When tetragonal NiCuCo2P2 (P-4m2) is calculated with vdW-DF2 (remark: doubtful: it includes the strain energy of another functional's geometry), the energy of mixing from CoNiP and CoCuP in the P4/nmm structure is 10.56 meV/atom.